Simulation summary

PET-OMat-S (machine-learned potential) predicts that RuPdSb [F-43m] has a longitudinal speed of sound in a polycrystal of 4.653 km/s, a transverse speed of sound in a polycrystal of 2.160 km/s and an elastic Debye temperature of 271.9 K.
r2SCAN+rVV10 predicts that WSn2S6 [C2/m] has a density of states within about 0.2 eV of the Fermi level of 0.474 states/eV per atom.
PBEsol gives VWSi2C4 [P3m1] an energy of formation of 0.1 eV/atom.
r²SCAN predicts that Ta4Ru5Al [P4/mmm] has an energy of formation of -0.5 eV/atom.
LDA gives Fe6ZnSi [R-3m] (remark: doubtful: the result may owe much to the strain of another method's geometry) a density of states within about 0.2 eV of the Fermi level of 0.905 states/eV per atom and a spin polarisation near the Fermi level of -41.04 %.
LDA predicts that Mn2IrCo2PdGa2 [P-4m2] (at 8 GPa) has a density of states within about 0.2 eV of the Fermi level of 0.482 states/eV per atom, a spin polarisation near the Fermi level of 34.03 % and a largest spin moment on one atom of 3.073 μB.
PBEsol gives MnNiS2 [R-3m] (remark: doubtful) a magnetocrystalline anisotropy (positive for an easy axis) of -0.043 meV/atom and a magnetocrystalline anisotropy per volume (positive for an easy axis) of -0.478 MJ/m³.
HSE06 gives PdIn5 [P4/mmm] (-1.5% uniaxial strain along [110]) a calculated band gap of 0.0 eV.